Simulation summary

compound; symmetry; system; theory; remark; result
BuNH2 adsorbed on amorphous HfO2 with 6.7 OH per nm²; -; coverage 0.84 per nm², intact; rev-vdW-DF2//r2SCAN+rVV10; "not checked against measurements; one small patch, and a learned potential made the glass"; electronic adsorption energy ΔE_ads, exothermic negative -1.31 eV
single Ru atom on defective monolayer h-BN (free-standing, single B vacancy); -; -; rev-vdW-DF2 on r2SCAN+rVV10 geometries; the same calculation in r2SCAN+rVV10 missed its lab check; "Eb at the lowest-energy site, relative to the free atom (positive = bound) 9.39 eV; penetration transition-state energy vs. free atom -7.38 eV; most favourable site energy, adatom on the perfect sheet taken as zero -8.24 eV; ETS for penetration vs. adatom on the pristine sheet -6.23 eV"
N-decorated O vacancy near the interface of amorphous HfO2 on amorphous InGa3Zn2O8; -; z = 0.1 Å into amorphous HfO2, with z = 0 at interface 2; HSE06 hybrid DFT; "one site in one model; the defect moves or rebonds away from this site; a lower structure may be missing; not checked against measurements"; Eb(N) at EF = EC of a-InGa3Zn2O8 (vs. free N atom, Eb > 0 means bound) 3.68 eV
R3m-phase InGaZnO4 doped on the In site at Ce/(Ce + In) = 25 at.% (3.1×10²¹ Ce atoms/cm³); -; crystal with separate Ga and Zn layers, neutral dopants in a periodic supercell, undoped r2SCAN lattice parameters, without SOC; TASK on r2SCAN geometries; "not checked against measurements; dopant states pin the Fermi level, so the carrier count is an estimate"; electron Fermi energy referenced to the conduction band edge 0.614 eV
Ti-doped (21-31) twin boundary in hcp Ru; -; 1.07 solute atoms/nm²; RPBE; the same calculation in r2SCAN missed its lab check; segregation energy at the most favorable segregation site, referenced to the lowest-energy bulk Ru site (negative means segregation is favorable) -0.48 eV
Cu substituting for Al at the coincidence interface of Al-terminated θ-CuAl2(001) with two sheets of graphene; -; most stable site, one antisite atom per 1.08 nm², matched at 3:20 surface cells, rotated by 15°, graphene strained by 3.5% and -0.4%; r2SCAN+rVV10; an idealized interface, with no sites tried inside the graphene; "r_min(Cu-Al), measured from the antisite atom 2.50 Å; shortest Cu-Cu bond length at the antisite atom 2.55 Å; volume of the Voronoi cell centered on the antisite Cu atom 14.5 Å³"
gas-phase reaction Hf(NMe2)4(OH2) → Hf(NMe2)4 + H2O; -; -; ωB97M-V//PBE0-D3(BJ); "not checked against measurements; a species has a lower, rearranged form"; "BDE at 298 K 31.7 kJ mol⁻¹; Gibbs free energy of reaction at 298 K and 1 bar -13 kJ mol⁻¹; Gibbs free energy of reaction at 500 K and 1 bar -42 kJ mol⁻¹; Gibbs free energy of reaction at 700 K and 1 bar -70 kJ mol⁻¹"
reaction of Si(NH2)3(N(SiH3)2) with CH3COOH in water to give Si(NH2)3(OC(O)(CH3)) and SiH3(NHSiH3); -; in pure water, 1 M undissociated molecules, continuum solvation only; LC-ωPBE-D3(BJ)/SMD//B3LYP-D4; checked against only a few measurements; reaction free energy at 25 °C -21.5 kJ mol⁻¹
an O vacancy in amorphous In-Ga-Zn oxide (In:Ga:Zn = 2:1:2); -; 161-atom sample no. 7, Fermi level at the conduction band minimum, against ½O2; DD-PBE0; "a learned potential made the glass; not checked against measurements"; min. E_f over sites (charge state 0) 2.14 eV
H2O adsorbed on fluorinated hexagonal La2O3(0001), with 15.0 F per nm²; -; molecular adsorbate, areal density 0.83 nm⁻²; ωB97M-V//r2SCAN+rVV10; "not checked against measurements; one of several forms of this termination; the surface is metastable, as it has a lower form; a bond of the surface opens"; electronic adsorption energy ΔE_ads, exothermic negative -0.79 eV
amorphous In-Ga-Zn oxide (In:Ga:Zn = 3:1:1); -; O atom (bonded to 3 In and 1 Ga at 1.87 to 2.32 Å), defect-free, quenched sample 2; r2SCAN with semicore states; "such values missed their lab check; a learned potential made the glass"; ¹⁷O quadrupole coupling constant (C_Q) 2.68 MHz
hydroxylated m-ZrO2(-111) (4.5 bridging OH nm⁻²); -; reaction O-H* + Zr(NEtMe)4 → O-Zr(NEtMe)3* + HNEtMe (first ligand exchange), 1.33 nm² surface cell; ωB97M-V//r2SCAN+rVV10; not checked against measurements; "binding energy before reaction (negative if bound) -2.67 eV; reaction energy from separated reactants to separated products -2.57 eV; reaction energy ΔE, separated reactants → separated products, at the most favorable site found -3.38 eV; E_rxn with the gaseous product still adsorbed, relative to the separated reactants -3.29 eV; energy required to desorb the gaseous product 0.72 eV"
amorphous WO3, OH coverage 4.1 nm⁻² (native WOx model); -; "reaction SiMe3(NMe2) → SiC5H15N(H)* (in which the surface's O-H bond parts, with what it took from the surface in brackets; SiMe3(NMe2) = (dimethylamino)trimethylsilane), A = 1.46 nm², P = 10 Pa"; transition-state theory on optB88-vdW//r2SCAN+rVV10; "r2SCAN+rVV10 missed its lab check on sticking probabilities; no saddle was found; one patch of a glass that a learned potential made; the product can fall back, so it assumes a further step that takes 1 s"; "log10(r_net / s⁻¹) per site at 150 °C, competing reactions neglected 4.3; log10(r_net / s⁻¹) per site at 250 °C, competing reactions neglected 1.6; log10(r_net / s⁻¹) per site at 350 °C, competing reactions neglected -0.9; log10(r_net / s⁻¹) per site at 450 °C, competing reactions neglected -2.8"
gas-phase reaction MoH2Cp2 + SiF(OSiH3)3 → MoHCp2F + SiH(OSiH3)3; -; "second reactant: a molecular model of a fluoride; surface modeled: silica"; ωB97X-D3(BJ); -; "entropy of the singlet transition state relative to the separated reactants at 298 K and 1 bar -210.9 J/(mol K); zero-point energy of the singlet transition state relative to the separated reactants 5.4 kJ mol⁻¹"
bare (010) β-Ga2O3; -; "surface O atom (bonded to 2 Ga, and to Hf of the adsorbate; 0.1 Å above the adsorbate-free surface's top heavy atom) beside the adsorbed product of the step HfCl4 → HfCl3* + Cl*, θ = 0.73 nm⁻²"; PBEsol ΔSCF on r2SCAN+rVV10 geometries; "its lab check passed, but had no case like this; the surface is metastable, as it has a lower form; the product may have lower forms"; "BE(O 1s) relative to E_vac of the surface prior to adsorption (single-line experimental calibration) 537.27 eV; O 1s relative binding energy (substrate line set to zero) 0.85 eV"
gas-phase dissociation tBuOH → tBu + OH; -; parent molecule: tert-butanol; CCSD(T)//ωB97X-D3(BJ); not checked against measurements; bond dissociation energy at 0 K 4.08 eV
GaN; -; F on the N site, q = 0; r2SCAN meta-GGA; such values missed their lab check; "initial-state shift in N 1s core-electron binding energy (ΔCEBE) from its perfect-crystal value, for a single atom 4.1 Å from the defect center -0.27 eV; initial-state shift in N 1s core-electron binding energy (ΔCEBE) from its perfect-crystal value, for a single atom 4.2 Å from the defect center -0.29 eV"
cubic Mo3Al; Pm-3n; missing Mo atom; RPBE + dilute-defect thermodynamics; the same calculation in r2SCAN missed its lab check on diffusion in compounds; "effective formation energy at 300 °C in the stoichiometric crystal 2.96 eV; effective formation energy at 300 °C with 0.2 at.% excess Al 2.65 eV; effective formation energy at 300 °C with 0.2 at.% excess Mo 3.27 eV"
amorphous InGaZnO4 (cooled at 270 K/ps); -; O atom (bonded to 1 In, 1 Ga and 1 Zn at 1.82 to 2.10 Å), defect-free, quenched sample 5; r2SCAN with semicore states; "such values missed their lab check; a learned potential made the glass"; ¹⁷O quadrupole coupling constant (C_Q) 5.36 MHz
YF3 in its bulk form; Pnma; etch reaction YF3(s) + 3 Hhfac(g) → Y(hfac)3(g) + 3 HF(g); rev-vdW-DF2//r2SCAN+rVV10; only r2SCAN+rVV10 has a lab check's verdict; ΔE_overall per atom removed 2.56 eV
adsorbed AlClI3 on Al/Co-terminated CoAl(110); -; -; rev-vdW-DF2; "this method missed its lab check; some starts fell apart, so it may be short-lived"; formation energy w.r.t. Al(s) + HCl(g) + HI(g) + H2(g) -6.77 eV
dissociative attachment (e + ClO → O + Cl⁻, gas phase); -; -; r2SCAN-D4//ωB97X-D3(BJ); not checked against measurements; 0 K thermochemical limit for the reaction -0.62 eV
isolated neutral Fe–W atom pair; -; lowest-energy state found, with respect to the isolated atoms; scalar-relativistic r2SCAN; "not checked against measurements; lacks spin-orbit coupling, which matters here"; "pair potential V(r) at r = 1.6 Å 1.490 eV; pair potential V(r) at r = 1.8 Å -1.124 eV; pair potential V(r) at r = 2 Å -1.814 eV"
the reaction Ti(N(CH3)2)3(NH2)(Cp)* + H* → Ti(N(CH3)2)2(NH2)(Cp)* + HN(CH3)2* on N/Ti-terminated TiN(100); -; -; r2SCAN+rVV10//rev-vdW-DF2; this method puts whole depositions too far uphill; energy of reaction with all species adsorbed separately -1.77 eV
NH on Al3Sc(111) with mixed Al/Sc termination; -; surface cell area 1.16 nm²; optB88-vdW//rev-vdW-DF2; not checked against measurements; "mean reaction energy per adsorbate for forming the adlayer from NH3(g) and H2(g), at 0.9 nm⁻² -1.31 eV; mean reaction energy per adsorbate for forming the adlayer from NH3(g) and H2(g), at 3.4 nm⁻² -1.42 eV; mean reaction energy per adsorbate for forming the adlayer from NH3(g) and H2(g), at 5.2 nm⁻² -1.37 eV; mean reaction energy per adsorbate for forming the adlayer from NH3(g) and H2(g), at 6.9 nm⁻² -1.35 eV; mean reaction energy per adsorbate for forming the adlayer from NH3(g) and H2(g), at 10.3 nm⁻² -1.31 eV"
cubic W; Im-3m; [100] tensile test under a steady hydrostatic tensile preload of 2 GPa, otherwise free to deform, stress and strain zeroed after preloading; r2SCAN meta-GGA; -; "transverse strain along [010] at 15% tensile strain -4.4 %; transverse strain along [010] at 17.5% tensile strain -5.2 %; transverse strain along [010] at 20% tensile strain -6.3 %"
MoOCl4 + Al → MoOCl3 + AlCl reaction with all species adsorbed on Mo(110); -; -; optB88-vdW//rev-vdW-DF2; this method puts whole depositions too far uphill; energy of reaction with all species adsorbed separately -0.76 eV
amorphous In-Ga-Zn-O (In:Ga:Zn = 1:1:2); -; "Zn atom (neighbours O at 1.92, 2.12 and 2.13 Å; H at 1.72 Å; nearest metal Zn at 2.97 Å; 1.72 Å from the defect) at an O vacancy holding one H (charge -1; as H on metal; the missing O was bonded to 2 In and 2 Zn; nearest metals In at 1.7 Å, Zn at 1.9 Å, Zn at 2.0 Å, Zn at 2.6 Å and Zn at 3.3 Å)"; LAK ΔSCF on r2SCAN geometries; "not checked against measurements; a learned potential made the glass; it may ionize in a larger cell; metals trap two of the electrons, and in HSE06 such forms are almost never as stable as charge +1; includes a lasting rearrangement of the glass; without the cell's charged background, about 0.2 eV higher per unit of positive charge"; Zn 2p binding energy relative to the average for zinc in the defect-free film -0.14 eV
a-SiO2 with a surface OH coverage of 4.1 per nm²; -; "reaction C4H11O2Si* + H* → C4H10 + H2O2Si* at a full inhibitor layer of butyltrihydroxysilane (bound by Si(nBu)(OH)3 + H* → SiC4H11O2* + H2O; 2.8 per nm²), 1.45 nm² supercell"; transition-state theory on HSE06-D3(BJ)//r2SCAN+rVV10; "r2SCAN+rVV10 missed its lab check on layers' densities and losses; a higher saddle may lie on the way; one patch of a glass that a learned potential made; the slab has a lower form; with estimated vibrations"; "log10(r_net / s⁻¹) per site at 150 °C, competing reactions neglected -17.3; log10(r_net / s⁻¹) per site at 250 °C, competing reactions neglected -11.5; log10(r_net / s⁻¹) per site at 350 °C, competing reactions neglected -7.6; log10(r_net / s⁻¹) per site at 450 °C, competing reactions neglected -4.8"
H-capped germanium (100)-(2×1) surface, one H on each atom of the dimers; -; reaction Ge2H6 → GeH3* + GeH3*, A = 1.28 nm², P = 10 Pa; transition-state theory on rev-vdW-DF2//r2SCAN+rVV10; "this method missed its lab check on sticking probabilities; with estimated vibrations"; log10 k_fwd (k_fwd in s⁻¹, adsorbed reactant) at 250 °C -9.3
tetragonal CuAl2; I4/mcm; freestanding 3.11-nm-thick (110)-oriented thin film, 29 atomic planes thick, aluminum outermost on each side, initially 1.35 Å from the aluminum plane beneath; RPBE on rescaled r2SCAN geometries; not checked against measurements; "E − E_bulk per atom (0 K, μ of excess atoms set to that of metallic Al) 0.058 eV atom⁻¹; excess energy normalised by nominal surface area (T = 0 K, extra atoms referred to aluminum metal) 0.96 J/m²"
the aqueous equilibrium [GeF2(OH)2(H2O)2] + HF ⇌ [GeF3(OH)(H2O)2] + H2O; -; -; PBE0-D3(BJ)/SMD//B3LYP-D4 with 12 explicit outer waters; not checked against measurements, and ωB97M-V/SMD's mean absolute error on binding constants is 1.8 log units; log Keq at 25 °C 5.8